## monoclinic HfO2 (P21/c), Ba on Hf's site next to a vacancy of O, on the O site with 3 Hf neighbours at a mean 2.08 Å, net spin 0 μB at charge 0 and 1 μB at charge -1
DD-r2SCAN results
remark: such values missed their lab check
ΔE<sub>rel</sub> at q = 0, initial geometry q = -1: 1.36 eV
mean number of phonons emitted (Huang–Rhys factor) on relaxing in charge state 0 from the charge -1 geometry: 52
ħΩ (charge 0, 0/-1 configuration coordinate): 22 meV
ΔE<sub>rel</sub> at q = -1, initial geometry q = 0: 1.41 eV
mean number of phonons emitted (Huang–Rhys factor) on relaxing in charge state -1 from the charge 0 geometry: 48
ħΩ (charge -1, 0/-1 configuration coordinate): 25 meV

## gaseous MoO2(NEt2), name: (diethylamido)dioxomolybdenum
G0W0@ωB97X-D3(BJ)//ωB97X-D3(BJ) results
remark: not checked against measurements
BE of occupied level 1 (levels counted from the highest, degeneracies grouped): 8.4 eV
BE of occupied level 2 (levels counted from the highest, degeneracies grouped): 9.7 eV
BE of occupied level 3 (levels counted from the highest, degeneracies grouped): 10.6 eV
BE of occupied level 4 (levels counted from the highest, degeneracies grouped): 11.0 eV
BE of occupied level 5 (levels counted from the highest, degeneracies grouped): 11.9 eV
BE of occupied level 6 (levels counted from the highest, degeneracies grouped): 12.7 eV

## silicon (Fd-3m, #227), Cr substituting for Si at the Lomer dislocation, Burgers vector 1/2⟨110⟩, line along ⟨110⟩, glide plane (001), core structure: 5/7 ring, one defect per 15.4 Å of line
dielectric-dependent r2SCAN hybrid on r2SCAN geometries results
remark: the same calculation in r2SCAN missed its lab check; may be much too strong, as the cell's other dislocations add to the shear; the crystal between the cell's cores is strongly sheared
dislocation binding energy with the Fermi level at the middle of the band gap, positive if attractive, defect charge 0 in the bulk and -1 at the dislocation core: 1.14 eV

## the reaction RuO3(OH)* → RuO4* + H* on Ru(10-11)
harmonic transition-state theory on RPBE//rev-vdW-DF2 results
remark: a bond is so stretched that an adsorbate may be little more than its pieces; the barrier may be far too high, as the path may not begin at the reactant's lowest pose
base-10 logarithm of the forward reaction rate constant in s⁻¹ at 200 °C: -0.7
base-10 logarithm of the forward reaction rate constant in s⁻¹ at 300 °C: 1.7